Computed values

[LAK on r2SCAN geometries] amorphous In-Ga-Zn oxide (In:Ga:Zn = 1:2:1), O atom (neighbours Ga at 1.79 Å (which has 4 O), Zn at 1.92 Å (4 O), In at 2.13 Å (5 O); 2.84 Å from the defect) at an O vacancy holding one H (charge +1; as H on metal; the missing O was bonded to 2 In and 1 Ga; nearest metals In at 2.0 Å, In at 2.1 Å, Ga at 3.0 Å, In at 3.3 Å and Zn at 3.3 Å) (remark: such values missed their lab check; a learned potential made the glass): C_Q(¹⁷O) = 5.30 MHz, EFG asymmetry parameter η = 0.25
[HSE06 on r2SCAN geometries] amorphous multicomponent oxide with In, Ga and Zn cations in a mole ratio of 3:2:1, O atom (bonded to 3 In; 2.87 Å from the defect) at an O vacancy (charge 0; the missing O was bonded to 3 In and 1 Ga; nearest metals Ga at 1.4 Å, In at 1.8 Å, In at 2.3 Å, In at 2.9 Å and Ga at 3.7 Å) (remark: such values missed their lab check; a learned potential made the glass; the structure isn't a minimum in HSE06): C_Q(¹⁷O) = 6.01 MHz
[HSE06 on r2SCAN geometries] amorphous In-Zn oxide (In:Zn = 1:1), O atom (of a hydroxyl; neighbours In at 2.20 Å (which has 4 O), In at 2.24 Å (6 O), In at 2.27 Å (5 O); H at 1.007 Å; 1.01 Å from the defect) at interstitial H (charge -1; as a hydroxyl; nearest metals Zn at 2.3 Å, In at 2.5 Å, In at 2.6 Å, In at 2.8 Å and In at 2.8 Å) (remark: such values missed their lab check; a learned potential made the glass; metals trap two of the electrons, and in HSE06 such forms are almost never as stable as charge +1; includes a lasting rearrangement of the glass): C_Q(¹⁷O) = -4.03 MHz, EFG asymmetry parameter η = 0.56
[HSE06 on r2SCAN geometries] reduced-density amorphous InGaZnO4 (ρ = 4.75 g cm⁻³), O atom (bonded to 2 In and 2 Zn; 3.58 Å from the defect) at an O vacancy holding one H (charge -1; as H on metal; the missing O was bonded to 2 In, 1 Ga and 1 Zn; nearest metals Zn at 2.1 Å, Ga at 2.2 Å, In at 2.6 Å, Ga at 3.2 Å and In at 3.2 Å) (remark: such values missed their lab check; a learned potential made the glass; it may ionize in a larger cell; metals trap two of the electrons, and in HSE06 such forms are almost never as stable as charge +1; includes a lasting rearrangement of the glass): C_Q(¹⁷O) = 2.66 MHz
[r2SCAN with semicore states] amorphous multicomponent oxide with In, Ga and Zn cations in a mole ratio of 2:1:2, O atom (bonded to 1 Ga and 2 Zn at 1.82 to 1.96 Å), defect-free, quenched sample 2 (remark: such values missed their lab check; a learned potential made the glass): C_Q(¹⁷O) = -3.69 MHz
[HSE06 on r2SCAN geometries] amorphous In-Ga-Zn oxide (In:Ga:Zn = 3:1:2), O atom (bonded to 1 In and 3 Zn; 3.79 Å from the defect) at an O vacancy holding one H (charge +1; as H on metal; the missing O was bonded to 2 In and 1 Ga; nearest metals In at 2.0 Å, In at 2.4 Å, Ga at 2.4 Å, Ga at 3.2 Å and Zn at 3.5 Å) (remark: such values missed their lab check; a learned potential made the glass): C_Q(¹⁷O) = 3.18 MHz
[HSE06 on r2SCAN geometries] amorphous multicomponent oxide with In, Ga and Zn cations in a mole ratio of 1:1:2, O atom (bonded to 1 In and 2 Ga; 2.92 Å from the defect) at an O vacancy (charge 0; the missing O was bonded to 1 Ga and 2 Zn; nearest metals Ga at 1.5 Å, Zn at 1.6 Å, Zn at 2.0 Å, Zn at 3.5 Å and Zn at 3.6 Å) (remark: such values missed their lab check; a learned potential made the glass): C_Q(¹⁷O) = 6.32 MHz
[r2SCAN with semicore states] amorphous multicomponent oxide with In, Ga and Zn cations in a mole ratio of 1:3:2, O atom (bonded to 1 In, 1 Ga and 1 Zn at 1.82 to 2.17 Å), defect-free, quenched sample 1 (remark: such values missed their lab check; a learned potential made the glass): C_Q(¹⁷O) = 5.34 MHz
[LAK on r2SCAN geometries] amorphous multicomponent oxide with In, Ga and Zn cations in a mole ratio of 4:1:1, O atom (neighbours In at 2.05 Å (which has 5 O), In at 2.07 Å (5 O), In at 2.14 Å (4 O); 2.44 Å from the defect) at an O vacancy (charge 0; the missing O was bonded to 4 In; nearest metals In at 1.6 Å, In at 2.0 Å, In at 2.2 Å, In at 2.6 Å and Ga at 3.7 Å) (remark: such values missed their lab check; a learned potential made the glass; it may ionize in a larger cell): C_Q(¹⁷O) = 4.58 MHz, EFG asymmetry parameter η = 0.39
[HSE06 on r2SCAN geometries] amorphous In-Ga-Zn oxide (In:Ga:Zn = 2:2:1), O atom (neighbours Ga at 1.95 Å (which has 6 O), In at 2.12 Å (5 O), Zn at 2.18 Å (5 O), In at 2.27 Å (5 O); 2.4 Å from the defect) at interstitial H (charge -1; as H on metal; nearest metals Zn at 1.8 Å, In at 1.8 Å, Ga at 2.5 Å, Ga at 3.1 Å and In at 3.2 Å) (remark: such values missed their lab check; a learned potential made the glass; usually not the lowest form at this charge): C_Q(¹⁷O) = -3.02 MHz, EFG asymmetry parameter η = 0.58
[r2SCAN] amorphous In-Zn oxide (In:Zn = 1:2), O atom (bonded to 3 In and 1 Zn; 3.12 Å from the defect) at an O vacancy holding one H (charge +1; as H on metal; the missing O was bonded to 2 In and 2 Zn; nearest metals Zn at 1.9 Å, In at 2.1 Å, In at 2.3 Å, Zn at 2.9 Å and Zn at 3.5 Å) (remark: such values missed their lab check; a learned potential made the glass): C_Q(¹⁷O) = 2.08 MHz, EFG asymmetry parameter η = 0.51
[r2SCAN] amorphous In-Ga-Zn oxide (In:Ga:Zn = 3:1:1), O atom (bonded to 4 In; 3.12 Å from the defect) at an O vacancy holding two H (charge 0; as two H on metals; the missing O was bonded to 3 In; nearest metals In at 2.0 Å, In at 2.2 Å, In at 2.5 Å, Zn at 2.6 Å and In at 3.6 Å) (remark: such values missed their lab check; a learned potential made the glass): C_Q(¹⁷O) = 3.87 MHz, EFG asymmetry parameter η = 0.59
[LAK on r2SCAN geometries] amorphous indium zinc oxide with an atomic In:Zn ratio of 2:1, O atom (bonded to 3 In and 1 Zn; 3.14 Å from the defect) at interstitial H (charge +1; as a hydroxyl; nearest metals In at 2.4 Å, In at 2.7 Å, In at 2.8 Å, In at 2.9 Å and In at 3.3 Å) (remark: such values missed their lab check; a learned potential made the glass): C_Q(¹⁷O) = -3.35 MHz
[LAK on r2SCAN geometries] amorphous multicomponent oxide with In, Ga and Zn cations in a mole ratio of 4:2:3, O atom (bonded to 1 Ga and 2 Zn at 1.85 to 1.93 Å), defect-free, quenched sample 2 (remark: such values missed their lab check; a learned potential made the glass): C_Q(¹⁷O) = 5.60 MHz
[r2SCAN] amorphous indium gallium oxide with an atomic In:Ga ratio of 3:1, O atom (bonded to 4 In; to 3 In without the defect; 2.69 Å from the defect) at interstitial H (charge -1; as H on metal; nearest metals In at 1.8 Å, In at 2.1 Å, In at 3.1 Å, In at 3.5 Å and In at 3.7 Å) (remark: such values missed their lab check; a learned potential made the glass; usually not the lowest form at this charge): C_Q(¹⁷O) = 2.58 MHz, EFG asymmetry parameter η = 0.18
[r2SCAN with semicore states] amorphous multicomponent oxide with In, Ga and Zn cations in a mole ratio of 1:1:4, O atom (bonded to 1 In, 1 Ga and 2 Zn at 1.87 to 2.32 Å), defect-free, quenched sample 1 (remark: such values missed their lab check; a learned potential made the glass): C_Q(¹⁷O) = 1.62 MHz
[r2SCAN] amorphous multicomponent oxide with In, Ga and Zn cations in a mole ratio of 2:1:1, O atom (bonded to 1 In, 1 Ga and 1 Zn; 3.97 Å from the defect) at interstitial H (charge +1; as a hydroxyl; nearest metals Zn at 2.2 Å, Ga at 2.4 Å, Zn at 2.4 Å, In at 2.6 Å and In at 2.8 Å) (remark: such values missed their lab check; a learned potential made the glass): C_Q(¹⁷O) = 4.47 MHz, EFG asymmetry parameter η = 0.52
[r2SCAN] amorphous Ga2O3, O atom (bonded to 3 Ga; 3.48 Å from the defect) at interstitial H (charge -1; as H on metal; nearest metals Ga at 1.5 Å, Ga at 2.9 Å, Ga at 2.9 Å, Ga at 3.0 Å and Ga at 3.3 Å) (remark: such values missed their lab check; a learned potential made the glass; usually not the lowest form at this charge): C_Q(¹⁷O) = 4.28 MHz, EFG asymmetry parameter η = 0.47
[LAK on r2SCAN geometries] amorphous In-Ga-Zn oxide (In:Ga:Zn = 2:3:1), O atom (bonded to 1 In and 2 Ga at 1.82 to 2.25 Å), defect-free, quenched sample 2 (remark: such values missed their lab check; a learned potential made the glass): C_Q(¹⁷O) = 5.84 MHz
[HSE06 on r2SCAN geometries] amorphous multicomponent oxide with In, Ga and Zn cations in a mole ratio of 1:3:6, O atom (bonded to 1 Ga and 3 Zn; 3.23 Å from the defect) at an O vacancy (charge 0; the missing O was bonded to 1 Ga and 3 Zn; nearest metals Ga at 1.6 Å, Zn at 1.6 Å, Zn at 1.9 Å, Zn at 2.5 Å and Zn at 3.3 Å) (remark: such values missed their lab check; a learned potential made the glass; the sign means little, as η is near 1): C_Q(¹⁷O) = 3.45 MHz
[HSE06 on r2SCAN geometries] amorphous indium zinc oxide with an atomic In:Zn ratio of 1:3, O atom (bonded to 1 In and 3 Zn; to 2 In and 2 Zn without the defect; 3.09 Å from the defect) at interstitial H (charge -1; as a hydroxyl; nearest metals Zn at 2.3 Å, Zn at 2.3 Å, Zn at 2.4 Å, Zn at 2.5 Å and Zn at 2.7 Å) (remark: such values missed their lab check; a learned potential made the glass; it may ionize in a larger cell; metals trap two of the electrons, and in HSE06 such forms are almost never as stable as charge +1; includes a lasting rearrangement of the glass; the sign means little, as η is near 1): C_Q(¹⁷O) = -2.83 MHz
[LAK on r2SCAN geometries] amorphous In-Ga-Zn oxide (In:Ga:Zn = 5:1:6), O atom (bonded to 4 In at 2.09 to 2.45 Å), defect-free, quenched sample 3 (remark: such values missed their lab check; a learned potential made the glass): C_Q(¹⁷O) = -2.26 MHz
[r2SCAN] amorphous gallium zinc oxide with an atomic Ga:Zn ratio of 2:1, O atom (bonded to 2 Ga and 1 Zn; 2.70 Å from the defect) at an O vacancy holding two H (charge +2; as one H on metal and a hydroxyl; the missing O was bonded to 3 Ga; nearest metals Ga at 1.6 Å, Ga at 2.0 Å, Ga at 2.7 Å, Ga at 3.4 Å and Ga at 3.4 Å) (remark: such values missed their lab check; a learned potential made the glass; includes a lasting rearrangement of the glass): C_Q(¹⁷O) = 5.24 MHz, EFG asymmetry parameter η = 0.76
[r2SCAN] amorphous multicomponent oxide with In, Ga and Zn cations in a mole ratio of 10:1:1, O atom (bonded to 4 In; 2.96 Å from the defect) at interstitial H (charge -1; as H on metal; nearest metals In at 1.8 Å, In at 2.1 Å, In at 2.8 Å, In at 2.8 Å and In at 2.8 Å) (remark: such values missed their lab check; a learned potential made the glass; usually not the lowest form at this charge; the sign means little, as η is near 1): C_Q(¹⁷O) = -1.71 MHz, EFG asymmetry parameter η = 0.94